At the r²SCAN level, KNaAl2Te4 [#97] shows an arithmetic mean of the Voigt and Reuss shear moduli of 13.08 GPa, an aggregate Young's modulus Y (VRH) of 32.85 GPa, a C11 of 31.38 GPa, a C12 of 18.43 GPa and a C13 of 9.23 GPa.